- FeSb₂Y₆ (P-62m): r2SCAN+rVV10, with independent particles Im(ñ) of the film at 248 nm 2.21, film RI at 248 nm 1.74
- AsPr₃Se₂ (Immm): DFT (r2SCAN) volumetric mass density 6.55 g/cm³, energy relative to competing phases -2 meV atom⁻¹, DOS at E_F 0.39 per eV per atom
- Hf₂N₄Ti₃ (P-3m1), (10-13) surface plane: DFT (r2SCAN) surface energy per unit area 1.67 J m-2
- AsCs₆Rb (C2/c): DFT (r2SCAN) atomic volume 99.5 Å³/atom
- O₁₃Sr₅Ti₅ (P-1): DFT (r2SCAN) average interband ε_2 from 800 to 2500 nm 6.1, ⟨σ_abs⟩/V over the 700–1350 nm band for a small sphere in H₂O 14.7 μm² per μm³, ⟨σ_abs⟩/V over the 400–700 nm band for a small sphere in H₂O 8.4 μm² per μm³
- CoFeSi₂ (P2₁): DFT (r2SCAN) (remark: only rough, in a semimetal) ratio of the second-largest to the largest principal plasma energy 0.96
- AlCo₃Fe₂ (P-3m1): DFT (r2SCAN) magnetic moment per atom 1.67 μB/atom
- AlNiTh (P-62m): r2SCAN with the coupling to phonons Sommerfeld constant γ from r2SCAN 4.18 mJ/(mol K²)
- NTaTi (P3m1): the Boltzmann equation for a metal (r2SCAN, scaled by Ziman's formula, with PBEsol's spin-orbit correction) r2SCAN Ziman electron-phonon resistivity at 77 K, SOC-corrected where applicable 2.04 μΩ cm
- AgAlHg₂S₄ (I-4): strained cells' levels (r2SCAN, without spin-orbit coupling) deformation potential Ξ of the conduction band 4.6 eV
- MgSnP2 (I-42d), temperature: 900, bands: hse06, carriers: electrons, doping: 19: perturbation theory (r2SCAN) ε_∞ used in AMSET 8.1
- Ge₂O₆Zr (P-31m): hybrid DFT (HSE06) calculated VBM–CBM gap 5.32 eV